With B2GP-PLYP-D3(BJ)//ωB97X-D3(BJ), we obtain for the gas-phase dissociation tBuCOOH → (CH3)2CC(O)OH + CH3 (parent molecule: pivalic acid) (remark: not checked against measurements) a bond dissociation energy at 0 K of 3.23 eV.

With ωB97M-V//ωB97X-D3(BJ), we obtain for the gas-phase dissociation ZnCl(hfac) → ZnCl + hfac (hfac: hexafluoroacetylacetonato) (remark: not checked against measurements) a bond dissociation energy at 0 K of 4.25 eV.